compound; symmetry; system; theory; remark; result
D019 Ti₃In; -; -; vdW-DF; -; average DOS within approximately ±0.4 eV of the Fermi level 1.274 states/eV per atom
CdHg₂SSe₂; Cmc2₁, orthorhombic; -; N12; -; "shear modulus (VRH average) 15.76 GPa; aggregate Young's modulus Y (VRH) 42.75 GPa; polycrystalline Poisson's ratio ν (Hill average) 0.356; polycrystalline longitudinal elastic wave velocity vl 3.179 km s⁻¹; polycrystalline transverse sound velocity 1.503 km s⁻¹; ΘD (elastic) 166.0 K"
rhombohedral BiAlO₃; R3c, rhombohedral; lithium at the bismuth position (Li_{Bi}), 1 of 8 replaced; r2SCAN-L; -; "computed maximum bandgap in the neighbourhood of the Fermi energy 3.477 eV; computed gap between the highest occupied and lowest unoccupied levels 0.000 eV"
MgCuIn4; I4/mcm; Li substituting for Mg, 1 in 4; rev-vdW-DF2; doubtful; average DOS within approximately ±0.4 eV of the Fermi level 0.322 states/eV per atom
CuI2Cl; P21/m; -; hybrid DFT (HSE06); -; computed bandgap 1.52 eV
Sc₂Se₃; -; yttrium at the scandium position (Y_{Sc}) in a sheet, 1 of 14 replaced; TASK; -; valence band maximum below the vacuum level 6.93 eV
BiAlTe3; P21/m; -; HISS+SOC; doubtful: the gap is so narrow that the bands may be inverted; electron effective mass 0.26 m0
Al₄Te₄BrClI₂; P1, triclinic; -; DFT-LDA; doubtful: it includes the strain energy of another functional's geometry; mixing energy relative to Al₂Te₂ClI and Al₂Te₂BrI in the Cm structure 0.349 meV atom⁻¹